Simulation summary

* HfNi4Si4TiZr (Imm2): r2SCAN+rVV10 ΔH_mix relative to Hf2ZrNi4Si4 (Immm) and Ti2ZrNi4Si4 (Immm) 4.835 meV/atom